formula  symmetry  method  splitting between the spin-up and spin-down conduction band minima [eV]  energy of the next band above the CBM at the same k-point, relative to the CBM [eV]  smallest separation ΔE_min to the next band for near-edge hole states [eV]  hole effective mass in the lightest direction [m_e]  hole effective mass in the heaviest direction [m_e]  magnitude of the exchange splitting of the valence band edge [eV]
Na2SeO4  Cmcm  a calculation of effective masses (r2SCAN on HSE06's structure, without spin-orbit coupling)  0.00  1.78  0.18  2.73  7.69  0.00
NaGa₃Se₂O₈F₆  R-3m  a calculation of effective masses (r2SCAN on HSE06's structure, without spin-orbit coupling)  0.00  1.77  0.00  8.27  9.44  0.00
hafnium pyroarsenate  P2₁/c  a calculation of effective masses (r2SCAN on HSE06's structure, without spin-orbit coupling)  0.00  0.32  0.00  7.13  16.75  0.00
alpha-magnesium hydride  P4₂/mnm  a calculation of effective masses (r2SCAN on HSE06's structure, without spin-orbit coupling)  0.00  0.51  0.76  0.99  6.64  0.00
Bi₂Se₃O₁₀  C2/c  a calculation of effective masses (r2SCAN on HSE06's structure, without spin-orbit coupling)  0.00  0.25  0.00  4.85  14.83  0.00